Task: estimate the r2SCAN meta-GGA result for MgZn$_2$Sb$_2$ (magnesium zinc antimonide) (P$\bar{3}$m1).
Answer: shear modulus 17.9 GPa, Young's modulus 48.2 GPa, Poisson ratio 0.35, density 5.65 g/cm³, hydrostatic bulk modulus 53.0 GPa and universal anisotropy index 2.1

Task: estimate the r2SCAN meta-GGA result for intermetallic ScZr$_2$Ir$_3$ (P4/mmm).
Answer: shear modulus 51.5 GPa, Young's modulus 142 GPa, Poisson ratio 0.38, density 12.7 g/cm³, hydrostatic bulk modulus 190 GPa and universal anisotropy index 2.2

Q: What does r2SCAN meta-GGA give for LaTiMnGe$_2$ (lanthanum titanium manganese germanide) (I$\bar{4}$m2)?
A: The shear modulus is 55.2 GPa, the Young's modulus is 136 GPa, the Poisson ratio is 0.24, the density is 6.35 g/cm³, the hydrostatic bulk modulus is 85.8 GPa and the universal anisotropy index is 0.14.

Q: What does r2SCAN meta-GGA give for BiRhSe (P213)?
A: The shear modulus is 62.6 GPa, the Young's modulus is 158 GPa, the Poisson ratio is 0.26, the density is 10.2 g/cm³, the hydrostatic bulk modulus is 112 GPa and the universal anisotropy index is 0.17.
Measurements on BiRhSe (P213) find a density of 10.47 g/cm³ (pyrite type, 298 K, ordered, X-ray density).